First-principles data

ZrNb2Si2C5 (R3m)
functional: PET-OMat-S (machine-learned potential)
lowest q = 0 optical phonon frequency ν_opt (minus sign if imaginary): 44.59 cm⁻¹

ordered Sn0.5Ge0.5S0.5Te0.25Se0.25 (Pm, No. 6)
functional: LDA
K0: 36 GPa

Na2AgCl3 (Immm, No. 71), (001) biaxial strain, ε = +2%
functional: HSE06
remark: without LO-TO splitting
maximum zone-center phonon frequency (no LO-TO splitting): 167 cm⁻¹

tetragonal scheelite bismuth vanadate
functional: SG4
lowest q = 0 optical phonon frequency ν_opt (minus sign if imaginary): 71.78 cm⁻¹

Ca2ScN3 (Immm, No. 71)
functional: MS1
calculated energy gap: 0.00 eV

Al2SnSe (I-42d), +3% biaxial strain in the (110) plane
functional: r2SCAN+D3(BJ)-ATM
ΔE vs. the undeformed cell: 16.33 meV/atom
mean in-plane normal stress in the tension-positive convention: 3.156 GPa

CaMgRb2I6 (Pm, No. 6)
functional: r2SCAN+rVV10
average Rb-site bond length (first coordination sphere): 3.741 Å

Fe5Ni (P4/mmm, No. 123), uniaxial strain ∥ [001]: +3%
functional: PET-OMat-S (machine-learned potential)
remark: not the ground state
ΔE vs. the undeformed cell: 6.087 meV/atom
uniaxial stress (tension positive): 6.022 GPa

Ga2AlP2As (I-4m2, No. 119), 2 GPa
functional: WC
volume: 21.0 Å³ per atom

TaCo2Al (P4/mmm)
functional: PBEsol
Debye temperature derived from elastic moduli: 433.1 K

Sc6CuAuIn4 (I4/mmm, No. 139)
functional: PBEsol
volume: 20.4 Å³ per atom

Na3IF2 (P-3m1, No. 164)
functional: r2SCAN+rVV10
volume: 17.9 Å³ per atom

CdPb3Sn2S6 (Pm, No. 6), 1.5 GPa
functional: SevenNet-0 (machine-learned potential)
volume: 24.9 Å³ per atom

Mo3NbN4 (I4/mmm, No. 139)
functional: HSE06
formation enthalpy: -0.22 eV per atom

ordered Ba0.5Ca0.5I2 (Cmmm, No. 65)
functional: HSE06
calculated energy gap: 4.27 eV

HgZn8 (I4/mmm, No. 139)
functional: HSE06
lowest q = 0 optical phonon frequency ν_opt (minus sign if imaginary): 49.05 cm⁻¹

PbCdSe2 (R3m)
functional: r2SCAN
volume: 33.5 Å³ per atom

YScP (I4/mmm, No. 139)
functional: HSE06
calculated energy gap: 0.00 eV

IrRhZnAl (F-43m), -2.4% biaxial strain in the (110) plane
functional: LDA (VWN)
calculated energy gap: 0.00 eV

V7Cr (I4/mmm, No. 139), (001) biaxial strain, ε = -1.5%
functional: HSE06
volume: 12.6 Å³ per atom

TaRhAgCu (F-43m, No. 216)
functional: PBEsol
average DOS within approximately ±0.2 eV of the Fermi level: 0.935 states/eV per atom
average electron speed at the Fermi level: 2.701 10⁵ m/s

ordered Ga0.5Al0.5N (P3m1, No. 156), (10-10) biaxial strain, ε = +1.2%
functional: LC-ωPBE
calculated energy gap: 9.39 eV

ZrSSe (P3m1, No. 156), (0001) biaxial strain, ε = +2%
functional: HSE12s
calculated energy gap: 1.47 eV
measured: ZrSSe (P-3m1): band gap 1.46 eV (single crystal, n-type, approximate)

NiZrO3 (R-3, No. 148)
functional: HSE06
total magnetic moment per atom: 0.40 Bohr magnetons per atom